Calculated properties

With r2SCAN+SOC, we obtain for a (110)-oriented monoclinic V9Mo2 surface (space group C2/m) (d_slab = 4.0 Å) a work function of 4.00 eV. Calculations on a (010)-oriented orthorhombic Mn6Rh5Pd surface (space group Cmmm) (d_slab = 6.4 Å) with r2SCAN yield a work function of 4.56 eV. With PBEsol, we obtain for a (001)-oriented monoclinic CuP2 surface (space group P2_1/c) (d_slab = 3.4 Å) a work function of 5.27 eV. Calculations on a (10-11)-oriented trigonal YAlSi2 surface (space group P-3m1) (d_slab = 10.1 Å) with PBEsol yield a work function of 4.22 eV. Calculations on a thin (001)-oriented layer of WMoIrAg (slab thickness of about 10 Å, indexed in the ordered cell, Mo atoms nearest the surface replaced with Ru) with HSE06 yield a work function of 4.48 eV. Calculations on a (10-10)-oriented rhombohedral SrIrRh2Ga4 surface (space group R-3m) (d_slab = 6.1 Å) with BLYP yield a work function of 3.22 eV. With LDA, we obtain for a (100)-oriented tetragonal Sc4Bi2O surface (space group I4/mmm) (d_slab = 8.6 Å) a work function of 3.68 eV. Calculations on a (001)-oriented orthorhombic SrBiAs surface (space group Cmcm) (d_slab = 10.8 Å) with HSE06 yield a work function of 3.71 eV.